Task: estimate the HSE06 hybrid DFT result for the (100) facet of orthorhombic ordered CdS₀.₆Se₀.₂Te₀.₂ (space group Imm2) (slab thickness = 6.4 Å).
Answer: valence band maximum below the vacuum level 5.76 eV

Q: What does HISS+SOC give for the (001) facet of tetragonal C₄NbTa₄ (space group I4/m) (slab thickness = 8.9 Å)?
A: The theoretical E_gap is 0.00 eV.

Q: What does HSE06 hybrid DFT give for a neutral N interstitial in InGa6N7 (space group R3) (28-atom cell) (remark: doubtful)?
A: The theoretical maximum bandgap in the neighbourhood of the Fermi energy is 1.273 eV.

Q: What does r2SCAN-L give for copper substituting for nickel (site 3 of 4) in trigonal NiRu (space group P3m1) (25% Cu substitution)?
A: The DOS near E_F (about ±0.4 eV) is 1.193 states/eV per atom.

Task: estimate the PET-OMat-S (machine-learned potential) result for Ru2Co2NiSi10 (space group C2/m).
Answer: Hill shear modulus 51.92 GPa, Young's modulus (Voigt–Reuss–Hill average) 140.2 GPa, isotropic Poisson ratio (VRH) 0.350, polycrystalline longitudinal sound velocity 6.514 km/s, S-wave velocity of the polycrystalline material 3.126 km/s and θ_D from the mean sound velocity 436.9 K

Task: estimate the DFT (PBEsol) result for a neutral potassium vacancy in tetragonal CaH₄KRb (space group I4mm) (supercell size: 35 atoms).
Answer: total spin moment m_s of the cell 0.999 μB and maximum atom-resolved spin moment 0.060 μB

Task: estimate the DFT-LDA result for the (001) facet of monoclinic AuMg₈Rh₂ (space group C2/m) (slab thickness = 12.4 Å) (remark: doubtful: it includes the strain energy of another functional's geometry).
Answer: E_surf 1.36 J/m²

Task: estimate the PBE0 result for tetragonal gadolinium vanadate (GdVO₄) (space group I4₁/amd).
Answer: theoretical E_gap 5.22 eV

Q: What does HSE06 hybrid DFT give for chromium substituting for vanadium (15-fold site) in orthorhombic CV₃ (space group Cmcm) (1-in-18 replacement)?
A: The DOS near E_F (about ±0.4 eV) is 0.337 states/eV per atom.

Q: What does HSE06 hybrid DFT give for trigonal BiGeNaTe₃ (space group P3m1)?
A: The formation energy is -0.40 eV/atom.

Task: estimate the HSE06+D3 result for monoclinic MgO₄Sn₃ (space group C2/m).
Answer: theoretical minimum vertical band gap 1.755 eV

Task: estimate the SevenNet-0 (machine-learned potential) result for the (100) facet of tetragonal Cu₂Hf₂Pd (space group P4/mbm) (slab thickness = 6.8 Å).
Answer: E_surf 1.74 J/m²